* Si(100)-(2×1), with one NH2 and one H on each dimer, and every NH2 on the same side of the row, reaction Si-H* + MoCl5 → Si-Cl* + MoHCl4 at a full inhibitor layer of butanethiol (bound by BuSH + NH2* → C4H9S* + NH3; 3.4 per nm²), 1.18 nm² cell, gas at 10 Pa: transition-state theory on rev-vdW-DF2//r2SCAN+rVV10 (remark: not checked against measurements; from a constrained structure, not a true saddle; the true top may be higher; with estimated vibrations) log₁₀ of the net reaction rate per surface site (s⁻¹) at 250 °C, side reactions ignored -2.2, log₁₀ of the net reaction rate per surface site (s⁻¹) at 400 °C, side reactions ignored -2.2, log₁₀ of the net reaction rate per surface site (s⁻¹) at 550 °C, side reactions ignored -2.1